crystal & space group & case & theory & remark & result \\
\hline
gaseous CoCl2(SMe2) & - & name: dichloro(dimethyl sulfide)cobalt & G0W0@ωB97X-D3(BJ)//ωB97X-D3(BJ) & not checked against measurements & electron binding energy of occupied level 7, numbered downward from the highest with degenerate levels taken together 11.1 eV; electron binding energy of occupied level 8, numbered downward from the highest with degenerate levels taken together 11.3 eV; electron binding energy of occupied level 9, numbered downward from the highest with degenerate levels taken together 11.3 eV; electron binding energy of occupied level 10, numbered downward from the highest with degenerate levels taken together 11.7 eV; electron binding energy of occupied level 11, numbered downward from the highest with degenerate levels taken together 11.7 eV; electron binding energy of occupied level 12, numbered downward from the highest with degenerate levels taken together 11.9 eV \\
HF-induced splitting of Hf(OH)₃-OHf(OH)₃ (HfO₂ model cluster) at its Hf–O bond under aqueous conditions & - & no extra explicit waters, [etchant] = 1 mol/L, route where the incoming group first coordinates the metal & LC-ωPBE-D3(BJ)/SMD//B3LYP-D4 & this method missed its lab check; the change with temperature is unreliable; the metal has fewer neighbors than in many solids, so may react far more easily than its film; the metal may hold too few waters; ωB97M-V's barriers on metals are below measured ones; forms with a further bridge, which can be much lower, were left out & common logarithm of the transition-state theory (TST) rate per bond per second in 1 molar etchant at 80 °C 3.2 \\
ZnO:La (P6₃mc) with [La] = 5.9×10²⁰ cm⁻³ (1.39% of Zn sites) & - & periodic charge-neutral doping, pristine r2SCAN lattice constants, SOC not included & TASK on r2SCAN geometries & not checked against measurements & free-electron density normalized to the dopant density (n/N_dop) 1 \\
quartz (silica) & P3₂21, no. 154 & Ga atom occupying a Si lattice site neighboring a P atom occupying a Si lattice site, charge +1, spin 1/2, about C1 symmetry, nucleus: P with 4 O at 1.50 to 1.54 Å, part of the defect, 4.32 Å from the atom with the most spin & hybrid DFT (HSE06) & HSE06, which gave the structure, may spread the hole too far; the isotropic part lacks core polarization & smallest-magnitude principal value of the ³¹P hyperfine tensor -1.10 MHz; ³¹P principal hyperfine coupling constant (intermediate in magnitude) -1.89 MHz; ³¹P A-tensor principal component of greatest magnitude -1.94 MHz \\
cubic scandium oxide & - & Sc-site vacancy neighboring interstitial H, charge 0, C1 symmetry, local vibrational mode: the 2nd highest of 4, a bend or wag of H across its bond to O & DFT (r2SCAN) & - & harmonic isotopic shift on replacing ¹⁶O with ¹⁸O at a site 0.98 Å from the defect's H -1.7 cm^-1 \\
first intermediate in the aqueous cleavage of the Ti-O bond of TiF3-OSi(OH)3 (a cluster model of a silicate of Ti) by H2O2 (keeping its O-O bond) & - & 3 further explicit waters, etchant at 1 mol/L, a path on which the metal first binds the new group; at this point: with the bond whole and a new group other than water on the metal & B3LYP-D4/C-PCM & - & Ti–O(leaving group) distance 1.822 Å \\
single Rh atom adsorbed at the B step edge (triangular microfacet) of Pt(111) & - & - & r2SCAN+rVV10 & functionals disagree on its spin; the slab's magnetism may be an artefact & step-foot site energy referenced to the terrace -0.914 eV \\
vapor-phase exchange reaction [Mo(N(CH₃)₂)4] + Al(CH₃)₃ → [Mo(N(CH₃)₂)3(CH₃)] + [Al(N(CH₃)₂)(CH₃)₂] & - & - & transition-state theory with Eckart tunneling on PW6B95-D3(BJ)//ωB97X-D3(BJ) & not checked against measurements; overstated, as the saddle lies below the reactants & base-10 logarithm of the limiting high-pressure rate constant k_∞ in cm³ molecule⁻¹ s⁻¹ at 100 °C -14.6; base-10 logarithm of the limiting high-pressure rate constant k_∞ in cm³ molecule⁻¹ s⁻¹ at 200 °C -14.6; base-10 logarithm of the limiting high-pressure rate constant k_∞ in cm³ molecule⁻¹ s⁻¹ at 300 °C -14.6; base-10 logarithm of the limiting high-pressure rate constant k_∞ in cm³ molecule⁻¹ s⁻¹ at 400 °C -14.5 \\
rutile germanium dioxide & P4₂/mnm, no. 136 & Zn atom occupying a Ge lattice site, μ_tot(q = 0) = 2 μB, μ_tot(q = -1) = 1 μB, q = 0 in a metastable atomic configuration & hybrid DFT (HSE06) & such values missed their lab check & accepting-mode phonon energy ħΩ for charge state 0, along the 0/-1 configuration coordinate 36 meV; reorganization energy in charge state -1, from the optimized geometry of charge state 0 0.88 eV; S_HR in charge state -1, from the geometry of charge state 0 19; accepting-mode phonon energy ħΩ for charge state -1, along the 0/-1 configuration coordinate 37 meV; spectral width of the emission at T = 0 K (e⁻ capture, initial q = 0) 0.49 eV \\
amorphous In-Zn oxide (In:Zn = 5:1) & - & O atom (bonded to 3 In; to 4 In without the defect; 3.08 Å from the defect) at interstitial H (charge -1; as H on metal; nearest metals In at 1.8 Å, In at 2.3 Å, In at 2.4 Å, In at 3.6 Å and In at 3.7 Å) & LAK on r2SCAN geometries & such values missed their lab check; a learned potential made the glass; usually not the lowest form at this charge; includes a lasting rearrangement of the glass & ¹⁷O quadrupole coupling C_Q (eQV_zz/h) 3.64 MHz \\
atomic Cl adsorbed on Ru/Si-terminated CsCl-type RuSi(110) precovered with 2.1 tmm per nm² & - & 0.97 nm² cell, tmm: trimethylenemethane & rev-vdW-DF2 & this method missed its lab check on clean surfaces & binding energy to the surface (negative if bound) -3.28 eV; change in adsorption energy relative to the clean surface (positive = weaker binding) -0.24 eV \\
substitutional tungsten (W_Zn) with additional hydrogen near the a-Al₂O₃/a-InGaZn₄O₇ heterointerface & - & distance from interface 1 into the amorphous Al₂O₃: 0.0 Å & hybrid DFT (HSE06) & one site in one model; the passivant doesn't stay bonded at the defect; its depth differs with its charge; this method missed its lab check & isotropic 183W hyperfine parameter at the most spin-polarized atom in charge state +3 -153.4 MHz \\
O vacancy near the interface of the (001) face of monoclinic HfO₂ on amorphous SiO₂ & - & defect depth 1.5 Å from interface 1, host m-HfO₂ & hybrid DFT (HSE06) & one site in one model; a metastable level; the defect moves or rebonds away from this site; its rebonding leaves an atom further out short of a bond; this method missed its lab check & thermodynamic transition level ε(+1/0) referenced to the valence band maximum of monoclinic HfO₂ 3.76 eV; thermodynamic transition level ε(0/-1) referenced to the valence band maximum of monoclinic HfO₂ 5.67 eV \\
clean Rh(111) & - & ordered monolayer of the phosphonic acid C4H11O3P (R-PO(OH)2 → RPO3* + H2, R = butyl) & optB88-vdW on rev-vdW-DF2 geometries & this kind of calculation missed its lab check & grafting density σ with minimum energy per molecule (σ = 3.22, 4.02 or 4.6) 3.22 molecules/nm² \\
gaseous HfCpH & - & name: (cyclopentadienyl)hydridohafnium & binary-encounter-Bethe (BEB) theory on G0W0 levels//ωB97X-D3(BJ) & not checked against measurements; a ground state's spin is unsure; spin-contaminated; a structure keeps a stray imaginary mode & total electron-impact ionization cross section at 50 eV 18.2 Å²; total electron-impact ionization cross section at 70 eV 18.5 Å²; total electron-impact ionization cross section at 100 eV 17.5 Å²; total electron-impact ionization cross section at 200 eV 13.4 Å²; total electron-impact ionization cross section at 500 eV 7.71 Å²; total electron-impact ionization cross section at 1000 eV 4.63 Å² \\
monoclinic ZrO2 & P21/c & Ni on Zr's site, net spin 1 μB at charge +1 and 2 μB at charge 0 & DFT (r2SCAN) & the same atoms are lower as another defect; the spin is unsure; a lower electronic state was found; such values missed their lab check & spectral width of the emission at T = 0 K (e⁻ capture, initial q = +1) 0.56 eV \\
a-In-Ga-O (cation ratio In:Ga = 3:1) & - & In atom (bonded to 5 O; 2.77 Å from the defect) at interstitial H (charge -1; as a hydroxyl; nearest metals In at 2.5 Å, In at 2.6 Å, In at 2.8 Å, In at 3.0 Å and In at 3.3 Å) & HSE06 on r2SCAN geometries & such values missed their lab check, which had only other elements; a learned potential made the glass; it may ionize in a larger cell; metals trap two of the electrons, and in HSE06 such forms are almost never as stable as charge +1 & ¹¹⁵In NQCC (C_Q) -265 MHz \\
beta-gallium oxide & - & W atom occupying a Ga lattice site, charge 0, spin 3/2, on the Ga site with 6 O at a mean 2.00 Å, about Cs symmetry, nucleus: O with 2 Ga at 1.82 Å and 1 W at 2.07 Å, 2.07 Å from the atom with the most spin & hybrid DFT (HSE06) & - & smallest-magnitude principal value of the ¹⁷O hyperfine tensor 1.82 MHz; ¹⁷O HFC principal value A_ii (second largest in magnitude) -2.22 MHz; oxygen-17 hyperfine interaction tensor eigenvalue farthest from zero 4.86 MHz; core correction A_1c to the ¹⁷O Fermi-contact hyperfine coupling 1.85 MHz \\
metal-ferroelectric-metal stack of (001)-oriented P4mm BaTiO₃ and Pt(001) electrodes at zero bias & - & 17 cation planes, TiO₂-terminated, fcc Pt strained to the film, abrupt single-domain model, Hf in place of all the outermost cations at the top interface, polarized toward the top interface & RPBE on r2SCAN+rVV10 geometries & not checked against measurements; a band edge may be pinned at the Fermi level; carriers spilled into the film in r2SCAN+rVV10, so barriers and fields reflect a pinned band edge, not the interface in the reference capacitor & top-contact Schottky barrier for electrons minus that of the stoichiometric contact 0.74 eV \\
Zr(cyclo[CCHCHCHCH])CpCl2 adsorbed on Al-terminated D023-ZrAl3(110) & - & - & rev-vdW-DF2 & - & minimum bond length from adsorbed-species zirconium to surface aluminum 3.02 Å; shortest bond from adsorbate Zr to surface Zr 3.42 Å; minimum bond length from adsorbed-species carbon to surface aluminum 2.05 Å; minimum bond length from adsorbed-species chlorine to surface aluminum 2.29 Å; longest Zr–C bond in the adsorbed species 2.59 Å; d_max(C-C) within the adsorbate 1.49 Å \\
C on O's site with added H near the interface of amorphous HfO2 on amorphous InGa3Zn2O8 & - & 1.9 Å into the amorphous InGa3Zn2O8 from interface 1 & hybrid DFT (HSE06) & one site in one model; the passivant doesn't stay bonded at the defect; this method missed its lab check & C-13 Fermi contact hyperfine constant A_iso of the most spin-polarized atom, charge state +4 126.9 MHz \\
clean Au(100) surface after uptake of 8.9 I atoms/nm² & - & cell area 1.34 nm² & rev-vdW-DF2//r2SCAN+rVV10 & a rebuilt layer, which a real surface needn't reach; r2SCAN+rVV10 missed its lab check on level shifts & Φ 5.89 eV; work function shift with respect to the unmodified surface 0.59 eV \\
surface-fluorinated monoclinic HfO₂(-111) (F coverage: 18.3 atoms/nm²) & - & reaction Hf* + F* + H2(g) → HfH* + HF(g) at a top Hf atom (originally bonded to 6 F; already out on the surface, 6.3 Å from its lattice site), reconstructed surface, 1.31 nm² cell & RPBE//r2SCAN+rVV10 & not checked against measurements; the surface has many rebuilt forms, and lower ones may exist; the surface is metastable, as it has a lower form & ligand uptake energy (negative = exothermic) 2.81 eV \\
polar orthorhombic (Pca21) HfO₂ with Ca on 3.12% of the cation sites and Mo on 3.12% of the cation sites & - & fully relaxed, one Hf₃₀CaMoO₆₄ special quasirandom structure (SQS), single-domain, x_1 along the long axis and x_3 along P, with P referenced to fluorite & DFT (LDA) & not checked against measurements & piezoelectric charge constant d33 -2.5 pm/V; piezoelectric charge constant d31 -2.3 pm/V; piezoelectric charge constant d32 -1.8 pm/V; piezoelectric charge constant d15 -1.8 pm/V; piezoelectric charge constant d24 8.0 pm/V; effective d33,f of a film clamped by its substrate, along c -3.84 pm/V \\
β-Si₃N₄(0001) surface terminated with 6.0 NH₂ and 6.0 NH per nm² & - & band of the Si-N stretch of NH2 bonded to Hf and Si (one mode per cell) at the reacting site after the step N-Hf(NH2)(NMe2)2* + NH3 → N-Hf(NH2)2(NMe2)* + HNMe2 (earlier: Hf(NMe2)4 binds at N-H and loses NMe2 as HNMe2, then NH3 replaces the grafted group's NMe2 with NH2, releasing HNMe2), simulation cell of 1.5 nm² & DFT (PBEsol) & not checked against measurements; another conformer than in r2SCAN+rVV10; the product may have lower forms & integrated IR absorption intensity per cell, polarised along the surface normal 45 km/mol \\
amorphous LaAlO₃ network & - & reaction Al-O + H2 → Al-H + H-O of one molecule with one Al-O bond, one site chosen for a low-lying TS, bond length 1.78 Å, attacked Al neighbors: 4 O, leaving O neighbors: 3 Al + 1 La, angles to the bond: 91°, 92°, 175° & r2SCAN+rVV10 & this method missed its lab check on reaction energies; a learned potential made the glass; other bonds change too; the search is unsure in glasses with a metal; the attacked bond doesn't fully break & reaction energy relative to the gas-phase molecule and the pristine glass (negative = exothermic) 0.49 eV \\
fluorinated wurtzite ZnO(0001), with 5.6 bridging F per nm² & - & surface F atom (bonded to H and Zn; 0.7 Å above the adsorbate-free surface's top heavy atom; one of 2 alike) beside reacted acetic acid (split into C2H3O2 (on Zn) and H (on F)), coverage 0.92 per nm² & PBEsol ΔSCF on r2SCAN+rVV10 geometries & its lab check passed, but had no case like this; the slab has an unscreened polarization field; the slab's own field lowers the top's lines by roughly 0.2 eV against the substrate's; other products may be lower & F 1s BE (vs. E_vac of the adsorbate-free surface, one-point calibration to experiment) 690.68 eV \\
Ta & Im-3m & Li migration by the interstitial mechanism & optB86b-vdW on r2SCAN geometries & not checked against measurements & solution energy at the highest saddle point, relative to bulk Li 4.14 eV \\
initially unpassivated InP(110) with bromine adsorbed to an areal density of 8.2 atoms/nm² & - & removal of one surface atom as InBr3(g), cell area 1.47 nm² & rev-vdW-DF2//r2SCAN+rVV10 & not checked against measurements; a rebuilt layer, which a real surface needn't reach; an upper bound & energy of removal at the most favourable site found, using surface ligands where any are needed 3.13 eV \\
wurtzite GaN & P63mc & Mn on Ga's site next to interstitial N, charge 0, spin 5/2, about C1 symmetry, nucleus: Ga with 4 N at 1.91 to 1.96 Å, 3.38 Å from the atom with the most spin & PBEsol on HSE06 geometries & a state with opposed spins is lower; not HSE06's ground state; the isotropic part lacks core polarization & gallium-69 contact hyperfine constant 39.9 MHz; b(⁶⁹Ga) (axial hf term, A∥ = a + 2b) 4.91 MHz \\
LaCl3(10-10) & - & reaction La(OiPr)2* + Cl* + iPrOH(g) → La(OiPr)3* + HCl(g) at a top La atom (originally bonded to 8 Cl), 1.96 nm² cell & HSE06-D3(BJ)//r2SCAN+rVV10 & not checked against measurements & ligand uptake energy (negative = exothermic) 0.73 eV \\
In-Ga-Zn oxide (amorphous, 3:2:1 metal atomic ratio) & - & Ga atom (bonded to 4 O; to 5 O without the defect; 2.32 Å from the defect) at an O vacancy (charge +2; the missing O was bonded to 2 In, 1 Ga and 1 Zn; nearest metals In at 2.3 Å, In at 2.3 Å, Ga at 2.3 Å, Zn at 2.4 Å and Ga at 3.6 Å) & DFT (r2SCAN) & such values missed their lab check; a learned potential made the glass; includes a lasting rearrangement of the glass & nuclear quadrupole coupling constant C_Q of ⁷¹Ga -14.3 MHz; electric field gradient asymmetry parameter 0.79 \\